Calculated properties

With PBEsol on rescaled r2SCAN geometries, we obtain for one additional N atom incorporated in an amorphous W₄N matrix (in one cell, at the most stable site, with nearby atoms W 2.03, W 2.04, W 2.05, W 2.05, W 2.16 Å away, without zero-point energy) (remark: not checked against measurements; a learned potential made the glass) an energy change per atom on dissolving from N₂ gas into the most stable site of -1.88 eV.